Calculated properties

cubic MgTaZn2 [#225]
functional: r2SCAN
density: 8.660 g/cm³
mean distance to the nearest neighbour: 2.756 Å
lattice constant a: 6.364 Å
mean distance from the Ta site to its 8 nearest neighbours: 2.756 Å

Cs2RhF5 [P4/mmm]
functional: r2SCAN
density: 4.402 g/cm³
mean distance to the nearest neighbour: 2.264 Å
lattice constant a: 6.583 Å
lattice constant c: 4.037 Å
mean distance from Cs to its 10 nearest neighbours: 3.139 Å

tetragonal Cs2Li2OIBr [#107]
functional: r2SCAN
density: 4.078 g/cm³
mean distance to the nearest neighbour: 2.718 Å
lattice constant a: 4.778 Å
lattice constant c: 17.92 Å
mean distance from the Li site to its 2 nearest neighbours: 2.389 Å

Cs2Na2HgP2 [R-3m]
functional: HSE06
density: 3.731 g/cm³
mean distance to the nearest neighbour: 2.903 Å
lattice constant a: 5.311 Å
lattice constant c: 31.39 Å
mean distance from the P site to its first shell of neighbours: 2.382 Å